Calculated properties

Crystal & Symmetry & System & Method & Remark & Result \\
\hline
HfCo4Ge6 & I-42m & Sb substituting for Ge (site 1 of 2), 1 in 18 & HSE06 & - & density of states within about 0.4 eV of the Fermi level 0.372 states/eV per atom \\
Ir4CoAl5(101) slab & No. 123 & 11.6 Å film & LDA & doubtful: it includes the strain energy of another functional's geometry & surface energy 3.41 J/m2 \\
SrIr2GaSn & Cmme & Sb substituting for Sn, 1 in 6 & N12 & - & density of states within about 0.4 eV of the Fermi level 0.455 states/eV per atom \\
SrSn5Te6(010) slab & No. 12 & 13.5 Å film & HSE06 & - & electron affinity 4.14 eV \\
TiTaIr2Co4 & No. 25 & neutral missing cobalt atom (v_Co) (site 1 of 4), 32-atom cell & r2SCAN & - & density of states within about 0.4 eV of the Fermi level 0.933 states/eV per atom \\
Rb3LaCl6(010) slab & No. 12 & 16.0 Å film & PBEsol & - & ionization energy 6.90 eV \\
Mn2Co3Al & Cmmm & (010) surface, 5.9 Å film & PBEsol & - & surface energy 3.05 J/m2 \\
K8Na3Tl13 & R-3m & Ba substituting for K (12-fold site), 1 in 8 & PET-OMat-S (machine-learned potential) & - & substitution energy -0.34 eV \\
V4AlC2 & No. 63 & boron on the carbon site (B_C), 1 in 12 & r2SCAN & - & density of states within about 0.4 eV of the Fermi level 0.586 states/eV per atom \\
1T-NbSe2 & P-3m1 & Pb substituting for Nb, 11.1% Pb & LDA & doubtful: a reported test of magnetic order or of stability may not show what is said of it & density of states within about 0.4 eV of the Fermi level 0.442 states/eV per atom \\
TaNiGe(010) slab & No. 62 & 7.5 Å film & r2SCAN+rVV10 & - & surface energy 2.74 J/m2 \\
La6GeTe3S2 & No. 12 & - & PBEsol & - & bulk modulus 68 GPa \\
LiRuO3 & No. 12 & neutral missing oxygen atom (v_O) (site 1 of 2), 30-atom cell & HSE06 & - & density of states within about 0.4 eV of the Fermi level 0.247 states/eV per atom \\
LaNb2Al4 & I4/mmm & V substituting for Nb, 1 in 8 & r2SCAN & - & density of states within about 0.4 eV of the Fermi level 0.691 states/eV per atom \\
HNiOCl & R3m & - & HSE06 & - & largest spin moment on one atom 1.710 μB \\
LaYAg2(110) slab & No. 123 & 7.7 Å film & PBEsol & - & density of states within about 0.2 eV of the Fermi level 1.093 states/eV per atom \\